Simulation summary

compound & symmetry & system & theory & remark & net magnetic moment μ [μB per atom] & experimental value \\
\hline
Mn2 Ni1 Si1(100) & I$\bar{4}$m2, #119 & 3.6 Å film & GGA-PBEsol & - & 1.97 & - \\
bcc Fe & Im-3m & (001) surface, 7.1 Å film & r²SCAN & - & 2.86 & - \\
O4 Ta1 Ti1 & Cmmm, #65 & - & GGA-PBEsol & - & 0.09 & - \\
NiAg & P4/mmm & - & PW91 & - & 0.16 & - \\
Br2 Cr1 Ga1 S2 & Pmm2, #25 & two-dimensional structure, 2 layers & LDA & - & 0.50 & - \\
Ni1 Pt1 & R$\bar{3}$m, #166 & - & GGA-PBE & - & 0.52 & Ni1 Pt1 (disordered, Fm-3m): saturation moment per atom = 0.25 μB (disordered, vibrating sample magnetometer) \\
Co1 Rh1(100) & Pmmn, #59 & 7.8 Å film & optB88-vdW & - & 1.05 & - \\
Co1 Mn1 Ni2 & Pmmm, #47 & - & LDA & not the ground state; doubtful & 1.01 & - \\
indium metal & - & slab cut parallel to the (001) plane, about 13 Å thick, with Mo for the outermost In & GGA-PBE & - & 0.47 & - \\
FeCoB & Fmmm & (110) surface, 7.1 Å film & GGA-PBEsol & - & 1.01 & - \\
CrSBr & Pmmn & sheet, 2 layers & rVV10 & - & 1.00 & - \\
Co & Fm-3m & (111) surface, 10.0 Å film & LDA (VWN) & - & 1.62 & - \\
Ni & Fm-3m & (001) surface, 3.5 Å film & GGA-PBE & - & 0.70 & - \\
P2 S6 Ti1 V1 & C2, #5 & two-dimensional structure, 2 layers & LDA & doubtful & 0.10 & - \\
Co2 Fe3 Ni1 & P2/m, #10 & - & GGA-PBEsol & - & 1.98 & - \\
As1 Eu1 I1 Sr1 & R3m, #160 & - & HSE & - & 1.75 & - \\
D03 triiron silicide(110) & - & 5.9 Å film & GGA-PBE & - & 1.56 & - \\
half-Heusler MnNiAs & - & - & r²SCAN & - & 1.34 & - \\
Al4 Cd1 Cu1 O8 & F$\bar{4}$3m, #216 & - & WC & - & 0.07 & - \\
rutile VO2 & P42/mnm & - & GGA-PBEsol & - & 0.33 & - \\
Fe3 Ni2 Pt1(100) & C2/m, #12 & 11.5 Å film & GGA-PBEsol & - & 1.65 & - \\
Al2 Co1 Mn1(110) & P4/mmm, #123 & 5.9 Å film & GGA-PBEsol & - & 0.80 & - \\
oP10-iron tetraboride(010) & - & 7.9 Å film & WC & - & 0.05 & - \\
Co1 Fe2 V1(110) & P4/mmm, #123 & 4.0 Å film & GGA-PBEsol & doubtful & 1.16 & - \\